DFT results

formula & space group & method & electron effective mass m$_n$* (density of states) [m₀] & conduction band effective density of states N$_c$ at 300 K [cm^-3] & ΔE to next CB [eV] & m$_h$* [m₀] & hole density-of-states effective mass [m₀] & hole effective density of states (Nv) at 300 K [cm^-3] \\
\hline
monoclinic LuAsP$_4$ & P2$_1$/m & DFT (r2SCAN) & 0.63 & 1.3e+19 & 0.83 & 0.82 & 0.78 & 1.7e+19 \\